La₂Ti₂O₇ [Cmc2₁], vanadium substitutional on titanium (site 2 of 2), 1/8 substitution by DFT-r2SCAN => ΔE_sub 2.09 eV
ordered W₀.₅Mo₀.₅S₂ [P-3m1], point defect P_S (site 3 of 4), 1/32 substitution by r2SCAN+rVV10 => ΔE_sub 1.95 eV
Sc₂InN₃ [P-3m1], point defect Pb_In, +3% biaxial strain in the (0001) plane (cubic {111}), 1 in 4 substituted by DFT-r2SCAN => ΔE_sub 2.81 eV
W₂Ta [P-3m1], point defect Re_Ta, 1/9 substitution by DFT-PBE (remark: doubtful) => ΔE_sub -0.05 eV
GaAlBAs3 [P3m1], Si substituting for Ga, 1 in 9 by DFT-r2SCAN => ΔE_sub 1.33 eV
RbYOS [Pmm2], point defect Te_S, 1/8 substitution by MACE-MPA-0 (machine-learned potential) => ΔE_sub 1.21 eV
ordered LiTa₀.₅Nb₀.₅O₃ [R3], point defect Mo_Ta, 1/4 substitution by WC (remark: doubtful: it includes the strain energy of another functional's geometry) => ΔE_sub 3.95 eV
ordered CuGa₀.₅Al₀.₅O₂ [P-3m1], point defect Sn_Al, -1.2% biaxial strain in the (0001) plane, 1/4 doping by DFT-PBEsol => ΔE_sub 6.54 eV
RuAl₂ [I4/mmm], point defect Mn_Ru, 1/9 substitution by DFT-PBE => ΔE_sub 1.31 eV
SnGeSi4N8 [Pm], S substituting for N (site 3 of 8), 1 in 16 by DFT-PBE (remark: doubtful) => ΔE_sub 3.47 eV
AuAg₃Cu₈Sn₄ [Cm], point defect Pt_Ag (next to 1 Ag, 7 Cu and 4 Sn), 1/6 substitution by DFT-PBE => ΔE_sub -0.88 eV
Ta₅Si₃ [Fmmm], point defect Sb_Si (9-fold site), 1/12 substitution by DFT-PBEsol => ΔE_sub 3.23 eV
Mg3ZnO4 [Pm-3m], S substituting for O (next to 6 Mg), 1 in 16 by MACE-MPA-0 (machine-learned potential) => ΔE_sub 4.97 eV
zinc-blende CdSe, point defect Cl_Se, 1/16 substitution by PET-OMat-S+D3(BJ) (machine-learned potential) => ΔE_sub -0.39 eV
A15 Cr₃Si, point defect Ge_Si, 1/8 substitution by PET-OMat-S (machine-learned potential) => ΔE_sub 0.89 eV
GaP, point defect S_P, 1/16 substitution by DFT-PBE => ΔE_sub 0.70 eV